Calculations on SrCu6As2 in P4/mmm with r2SCAN meta-GGA yield a volume per atom of 16 Å³ per atom.
With r2SCAN meta-GGA, we obtain for Ba2Pt4InGe3 in P-4m2 a volume per atom of 22 Å³ per atom.